Computed values

formula, space group, case, method, remark, result
"indium gallium oxide (amorphous, 3 In per 1 Ga)", -, "In atom (bonded to 5 O; to 6 O without the defect; 2.75 Å from the defect) at an O vacancy (charge +2; the missing O was bonded to 4 In; nearest metals In at 2.2 Å, In at 2.4 Å, In at 2.7 Å, In at 2.7 Å and In at 3.3 Å)", r2SCAN, "such values missed their lab check, which had only other elements; a learned potential made the glass; includes a lasting rearrangement of the glass", ¹¹⁵In NMR quadrupolar coupling parameter C_Q -304 MHz; asymmetry parameter of the nuclear quadrupole interaction 0.42
amorphous In-Ga-Zn oxide (In:Ga:Zn = 1:1:4), -, "Zn atom (bonded to 4 O at 1.97 to 2.01 Å), defect-free, quenched sample 5", r2SCAN with semicore states, such values missed their lab check; a learned potential made the glass, ⁶⁷Zn quadrupolar coupling constant C_Q -11.4 MHz
product complex of the gas-phase protolysis Ir(cod)Cp + HI → Ir(cod)I + CpH, -, "singlet; cod: 1,5-cyclooctadiene", PW6B95-D3(BJ)//ωB97X-D3(BJ), not checked against measurements, H − H(separated reactants) at 298 K -47.4 kJ/mol
bare (111)-oriented copper surface, -, "N atom (bonded to 2 H and C, and to Cu of the surface; one of 2 alike) of intact adsorbed ethylenediamine, adsorbate coverage of 1.14 per nm²", RPBE ΔSCF on r2SCAN+rVV10 geometries, not checked against measurements, "core-level N 1s binding-energy shift (relative to N bonded to 2 H and C in gaseous ethylenediamine, a mean over 2 such atoms, after adding the adsorbate-free surface's work function) -0.15 eV"
InAlP2 (P-4m2) with Zn on 3.12% of the In sites (3.4×10²⁰ cm⁻³), -, "ordered alloy, periodic array of neutral dopants, at the undoped r2SCAN lattice, no spin-orbit coupling", TASK on r2SCAN geometries, the same calculation in HSE06 missed its lab check; the band edge that is followed isn't the host's outermost in this method, calculated energy gap change of the dopant-free host with an equal number of holes in a homogeneous neutralizing background 0.016 eV
bare (-111) surface of monoclinic HfO2, -, "Cl atom (bonded to Ta; Cl-Ta 2.31 Å; one of 2 alike) of intact adsorbed TaCl5, adsorbate coverage of 0.76 per nm²", PBEsol ΔSCF on r2SCAN+rVV10 geometries, not checked against measurements, Cl 2p3/2 binding energy shift with respect to the mean Cl bonded to Ta in the free TaCl5 molecule (5 atoms) -1.77 eV
germanium monotelluride, #160, "polar rhombohedral structure, in hydrostatic tension", r2SCAN, -, elastic strain energy per atom at an average linear strain of 0.8% 1.4 meV per atom; elastic strain energy per atom at an average linear strain of 2% 7.4 meV per atom; elastic strain energy per atom at an average linear strain of 3% 14.9 meV per atom; elastic strain energy per atom at an average linear strain of 3.5% 19.2 meV per atom; elastic strain energy per atom at an average linear strain of 4% 23.5 meV per atom; elastic strain energy per atom at an average linear strain of 4.4% 27.2 meV per atom
CH2CH* dissociation to CH2C* + H* on the RuAl(110) surface exposing both Al and Ru, -, -, r2SCAN+rVV10//rev-vdW-DF2, not checked against measurements; the slab's lower magnetic state isn't used, "reaction energy relative to isolated adsorbed species, without coadsorbate interactions -0.51 eV"
"α-quartz SiO2(0001) slab with 7.0 HCl adsorbed per nm² of its initially bare, Si–O–Si-bridged face", -, "removal of one surface atom as H2O(g), 1.44 nm² surface cell", HSE06//r2SCAN+rVV10, "not checked against measurements; a rebuilt layer, which a real surface needn't reach; an upper bound", "E_removal (easiest site found, any ligands from the surface) 0.71 eV"
slab of Pca2_1 Hf0.5Zr0.5O2(111) in contact on both sides with the (111) surface of short-circuited platinum electrodes, -, "6 cation planes thick, ordered alloy, fcc Pt strained to fit the film, abrupt single-domain model, polarization counted from cubic fluorite, with 1/2 O added and 1/2 H added for each outermost cation at its top interface, polarized toward the top interface", PBEsol with a finer k-mesh on r2SCAN+rVV10 geometries, the same calculation in HSE06 missed its lab check; an electrode reconstructed, Schottky barrier for electrons Φ_Bn (P away from the contact) 2.19 eV; n-type Schottky barrier with polarisation pointing towards the interface 2.43 eV; hole injection barrier at the electrode from which the polarization points away 1.83 eV; hole Schottky barrier height with polarization pointing toward the interface 1.58 eV
Ti2AlC, #194, sodium diffusing interstitially, optB86b-vdW on r2SCAN geometries, not checked against measurements, "migration barrier within the (001) plane 0.15 eV; upper limit on the migration energy for diffusion in all three dimensions 7.21 eV; solution energy at the highest saddle point, relative to bulk Na 3.62 eV"
wurtzite AlN, P63mc, "Pd on Al's site, charge -3, no free-carrier scattering, averaged over directions", HSE06 (partly with r2SCAN force constants) + T-matrix and Boltzmann transport, "the same calculation in r2SCAN missed its lab check on dopants that give free carriers; the defect's scattering is probably a little low; from a small supercell, whose images affect the defect strongly; rough, as an atom is too loosely held to be harmonic", critical defect concentration for a 10% drop in κ_L at 300 K 2.5e+18 cm⁻³; critical defect concentration for a 50% drop in κ_L at 300 K 3.4e+19 cm⁻³
(100)-oriented Si slab with a 2×1 reconstruction and every dimer atom singly terminated by F, -, "one impact of a neutral 75 eV Ar atom, incident along the normal, aimed at a point 0.1 Å from the middle of the widest gap between the top atoms, on a line that passes 1.89 Å from Si 1.2 Å below the top and 0.15 Å from Si 2.5 Å below the top, slab at 0 K, depth below the host's uppermost atom (above it counts as negative)", r2SCAN molecular dynamics, "one trajectory, not a mean", kinetic energy of the projectile at t = 21.3 fs 65.94 eV; kinetic energy of the projectile at t = 25.1 fs 47.67 eV; kinetic energy of the projectile at t = 26.9 fs 25.35 eV; kinetic energy of the projectile at t = 87.1 fs 0.65 eV; kinetic energy of the projectile at t = 211.9 fs 0.22 eV; kinetic energy of the projectile at t = 336.9 fs 0.03 eV
the gas-phase protolysis W(CH3)6 + CH3OH → W(CH3O)(CH3)5 + CH4, -, -, PW6B95-D3(BJ)//ωB97X-D3(BJ), the same calculation in ωB97M-V missed its lab check on transition metals' reaction enthalpies, Δ_rH(298 K) -159.3 kJ/mol
"single Mn atom on unsupported graphene with a six-carbon hole (one ring) functionalized with H, one per rim atom on all 6 rim atoms", -, -, rev-vdW-DF2 on r2SCAN+rVV10 geometries, "the same calculation in r2SCAN+rVV10 missed its lab check; the highest hop lies on one face, not in the crossing", "energy of the transition state for crossing the sheet, with the free atom as zero 0.77 eV; energy relative to an adatom on the pristine sheet at the transition state for passing through 0.97 eV"
BN, F-43m, "Cl on N's site, neutral, 1e20 defects/cm³", PBEsol (partly with r2SCAN force constants) + T-matrix and Boltzmann transport, "the same calculation in r2SCAN missed its lab check; from a small supercell, whose images affect the defect strongly", 300 K lattice thermal conductivity with phonon MFPs boundary-limited to 20 nm 51.1 W m⁻¹ K⁻¹; 300 K lattice thermal conductivity with phonon MFPs boundary-limited to 100 nm 111 W m⁻¹ K⁻¹; 300 K lattice thermal conductivity with phonon MFPs boundary-limited to 1000 nm 201 W m⁻¹ K⁻¹
Cl-covered Ge(110), -, "reaction AsH3(g) + Cl* → AsH2* + HCl(g) (exchange with a surface group; the two bonds swap partners) at a surface Ge atom, 1.36 nm² cell", ωB97M-V//r2SCAN+rVV10 with a CCSD(T) cluster correction, not checked against measurements; includes the strain of a crowded layer, "activation energy with respect to the adsorbed reactant 2.26 eV; TS energy vs. separated reactants 2.04 eV; energy barrier of the reverse surface reaction, from adsorbed products 2.51 eV; max(E_j − E_i) over all states i and later states j of the reaction path, including the desorbed state 2.26 eV"
the reaction MoH2Cp2(g) + 4 SiCl4(g) + 4 H2(g) → MoSi2(s) + 2 cyclo[CH(SiCl3)CHCHCHCH](g) + 10 HCl(g), -, -, rev-vdW-DF2, "this method missed its lab check, putting depositions too far uphill", ΔE_elec of reaction 5.90 eV; Gibbs free energy of reaction at 200 °C and 1 bar partial pressure of each gas 3.42 eV; Gibbs free energy of reaction at 300 °C and 1 bar partial pressure of each gas 2.90 eV; Gibbs free energy of reaction at 400 °C and 1 bar partial pressure of each gas 2.39 eV
"indium gallium oxide (amorphous, 1 In per 2 Ga)", -, "O atom (bonded to 1 In and 2 Ga; 3.14 Å from the defect) at interstitial H (charge +1; as a hydroxyl; nearest metals Ga at 2.6 Å, Ga at 2.6 Å, Ga at 2.7 Å, Ga at 3.1 Å and In at 3.3 Å)", LAK on r2SCAN geometries, such values missed their lab check; a learned potential made the glass; includes a lasting rearrangement of the glass, electric quadrupole coupling constant C_Q of the O-17 nucleus 4.36 MHz
tantalum disilicide, #180, palladium diffusing interstitially, r2SCAN, -, Bader charge of Pd in the lowest-energy configuration -2.33 e; local magnetic moment on Pd in the most stable configuration 0 μB; relaxation volume in the lowest-energy state 24.5 Å^3; closest Pd-Si contact in the lowest-energy structure 2.20 angstrom; closest Pd-Ta contact in the lowest-energy structure 2.72 angstrom
encounter complex for gas-phase conversion of RuF5 and TiCl4 into RuClF4 and TiCl3F by ligand exchange, -, spin multiplicity 4, ωB97X-D3(BJ), -, r_Ti–F (bond formed during the reaction) 3.19 angstrom; Mayer bond order of the Ti–F bond formed in the reaction 0.00
Au diffusion in bulk Rh, -, -, r2SCAN, this method missed its lab check, migration energy of the Au–vacancy pair on Rh sites 1.88 eV
zinc-blende GaP, F-43m, "O on P's site next to Si on Ga's site, charge -1, spin 1/2, about C1 symmetry, nucleus: O with 1 Si at 1.60 Å and 1 Ga at 1.94 Å, part of the defect, 2.87 Å from the atom with the most spin", HSE06, "this charge is never the stable one; rough, as it's sensitive to the k-mesh", ¹⁷O hyperfine coupling (A_xx + A_yy + A_zz)/3 -8.11 MHz; anisotropic ¹⁷O hyperfine coupling constant b (A∥ = a + 2b) -3.05 MHz
"gallium zinc oxide (amorphous, 1 Ga per 1 Zn)", -, "O atom (neighbours Ga at 1.86 Å (which has 4 O), Ga at 1.93 Å (4 O), Ga at 1.97 Å (4 O); 1.86 Å from the defect) at an O vacancy (charge +2; the missing O was bonded to 2 Ga and 1 Zn; nearest metals Ga at 2.0 Å, Ga at 2.4 Å, Zn at 2.7 Å, Ga at 3.5 Å and Ga at 3.7 Å)", r2SCAN with a full core hole, such values missed their lab check; a learned potential made the glass, chemical shift of the O K absorption edge onset vs. the same atom with the defect absent -0.51 eV; centre-of-gravity shift of the O K-edge absorption spectrum with respect to the same atom in the defect-free cell -0.01 eV